Simulation summary

monolayer phosphorene in contact with Ni(111) by r2SCAN+rVV10 with HSE06 band edges (remark: the sheet didn't stay whole; this method failed a lab check: a barrier's change between two contacts, against spectra) => n-type barrier height 0.551 eV, p-type barrier height 0.966 eV
Fm-3m Li2Te(111) covered by Pm-3m Ti3AlN(100), fit 2 by r2SCAN+rVV10 with HSE06 band edges (remark: this method failed a lab check: a barrier's change between two metals on one substrate) => n-type barrier height 0.728 eV, p-type barrier height 2.19 eV
P2_12_12_1 ZnO2H2(010) covered by Fm-3m Pt(111) by r2SCAN+rVV10 with HSE06 band edges (remark: this method failed a lab check: a barrier's change between two metals on one substrate) => n-type barrier height 1.90 eV, p-type barrier height 3.03 eV
Fm-3m Ag(111) on I4/mmm KAgO(101) by r2SCAN+rVV10 with HSE06 band edges (remark: this method failed a lab check: a barrier's change between two metals on one substrate) => n-type barrier height 0.870 eV, p-type barrier height 2.09 eV
a-Ti0.7Nb0.3O2.15 on GaN by r2SCAN with hybrid band edges (remark: a learned potential made the glass; this method failed a lab check: barrier for electrons) => electron barrier height 0.752 eV
ZrSi/Si(110) Schottky contact by r2SCAN with HSE06 band edges => n-type barrier height 0.295 eV, p-type barrier height 0.824 eV
film of Ru(0001) on Al2O3(100) (β-gallia structure) by r2SCAN+rVV10 with HSE06 band edges => n-type barrier height 2.67 eV
F-43m AlAs(110) covered by Fm-3m InTe(100) by r2SCAN+rVV10 with HSE06 band edges (remark: this method failed a lab check: a barrier's change between two metals on one substrate) => n-type barrier height 0.974 eV, p-type barrier height 1.01 eV
P6_3/mmc InGaO3(0001) covered by Fm-3m Pd(111) by r2SCAN+rVV10 with HSE06 band edges (remark: this method failed a lab check: a barrier's change between two metals on one substrate) => n-type barrier height 0.219 eV, p-type barrier height 3.08 eV
R-3m AgInO2(01-12) covered by P4/mmm TiAl(001) by r2SCAN+rVV10 with HSE06 band edges (remark: this method failed a lab check: a barrier's change between two metals on one substrate) => n-type barrier height -0.508 eV, p-type barrier height 2.13 eV
Er3Si5 on CdSe(0001) by r2SCAN with HSE06 band edges (remark: this method failed a lab check: a barrier's change between two contacts on one III–V crystal; this method failed a lab check: a barrier's change between two nitrides or other such compounds on Si or Ge; 4f levels left out) => n-type barrier height 0.207 eV, p-type barrier height 1.21 eV
Ga/CdTe(001) Schottky contact by r2SCAN with HSE06 band edges (remark: this method failed a lab check: a barrier's change between two contacts on one III–V crystal; this method failed a lab check: a barrier's change between two nitrides or other such compounds on Si or Ge) => n-type barrier height 0.248 eV, p-type barrier height 0.995 eV